Calculated properties

We ran DFT-HSE06 on interstitial H near SiO<sub>2</sub> on Si-strained Si<sub>0.5</sub>Ge<sub>0.5</sub>(001) (distance to interface 1 = 0.6 Å, in a-SiO<sub>2</sub>, CN(Si) = 2 at q = +1, CN(Si) = 1 at q = -1) (remark: one site in one model; a metastable level; its rebonding leaves an atom further out short of a bond; this method missed its lab check) and found that its vertical transition level relative to the valence band maximum of Si<sub>0.5</sub>Ge<sub>0.5</sub>, q = 0 → -1 is 0.48 eV, its energy gained by relaxing the defect in charge state -1 from the geometry of charge state 0 is 0.39 eV and its ΔQ = (Σ m<sub>i</sub> ΔR_i²)^½ between charge states 0 and -1 is 3.7 amu^½ Å.